WSeS in P-6m2, -0.75% uniaxial strain along [11-20]; PBE+D3(BJ); directional harmonic mean hole mass ⟨1/mh*⟩⁻¹ 0.815 m0; elastic strain energy 0.767 meV atom⁻¹; uniaxial normal stress (compression negative) -1.681 GPa